Calculated properties

EtCp* + O* → cyclo[C(CH2CH2)CHCHCHCH]* + OH* on Ir(100) / harmonic transition-state theory on rev-vdW-DF2 (remark: this method missed its lab check on barriers) / log10 of the forward rate constant in site⁻¹ s⁻¹ at 200 °C and unit coverages: 3.7 / log10 of the forward rate constant in site⁻¹ s⁻¹ at 300 °C and unit coverages: 5.1 / log10 of the forward rate constant in site⁻¹ s⁻¹ at 400 °C and unit coverages: 6.1 / log10 of the reverse reaction rate per site in s⁻¹ at unit coverages and 300 °C: 1.8
step RhCl(PF3)2* + H* → Rh(PF3)2* + HCl* on Rh(111) with a preadsorbed H coverage of 5.1 nm⁻², slab area 1.57 × 10⁻¹⁴ cm² per cell / harmonic transition-state theory on rev-vdW-DF2 (remark: this method missed its lab check on clean surfaces' barriers; it may split as it lands; the barrier may be too low, as DFT didn't follow the whole path; DFT didn't follow the whole path; may be too fast, as any rise to the separated fragments isn't counted) / log10 of the forward rate constant in site⁻¹ s⁻¹ at 200 °C and unit coverages: -0.9 / log10 of the forward rate constant in site⁻¹ s⁻¹ at 300 °C and unit coverages: 1.9 / log10 of the forward rate constant in site⁻¹ s⁻¹ at 400 °C and unit coverages: 3.9
the reaction Al(CH3)3* → Al(CH3)2* + CH3* on Ru(0001) precovered with 5.9 Cl per nm², 1.02 nm² cell / harmonic transition-state theory on rev-vdW-DF2 (remark: this method missed its lab check on clean surfaces' barriers; may be too fast, as any rise to the separated fragments isn't counted) / decadic logarithm of the forward rate coefficient in s⁻¹ at 200 °C: 11.5 / decadic logarithm of the forward rate coefficient in s⁻¹ at 300 °C: 11.8 / decadic logarithm of the forward rate coefficient in s⁻¹ at 400 °C: 11.9 / log10 γ (reaction probability per gas-phase collision with the surface, no blocking by the layer, 300 °C): 0.0
MoO2(CH3)I* dissociation into MoO2I* and CH3* on Mo(111) / harmonic transition-state theory on rev-vdW-DF2 (remark: this method missed its lab check on barriers) / decadic logarithm of the forward rate coefficient in s⁻¹ at 200 °C: 12.5 / decadic logarithm of the forward rate coefficient in s⁻¹ at 300 °C: 12.6 / decadic logarithm of the forward rate coefficient in s⁻¹ at 400 °C: 12.7